At the HSE level, CuPtLa2Ge2 [P-6m2, #187] shows a formation energy of -0.98 eV per atom. According to rSCAN, AlAgTe2 [P-4m2, #115] (remark: doubtful: it includes the strain energy of another functional's geometry) has a formation energy of -0.41 eV per atom. According to HSE06+D3(BJ), HfTiSe6 [Pm] has a formation energy of -1.08 eV per atom. At the mBEEF level, Ba2TeSe2S [P1, #1] shows a formation energy of -1.56 eV per atom.